First-principles data

1. Li2PaTi2S6 (#12): r2SCAN net magnetization 0.00 μB/atom
2. BaPb3S4 (#65): r2SCAN with spin–orbit coupling spin-splitting energy ΔE (VB) 0.00 meV, α (VB spin splitting) 0.00 eV Å, spin-orbit-induced spin splitting in the conduction band 0.00 meV, conduction band spin splitting parameter αc 0.00 eV Å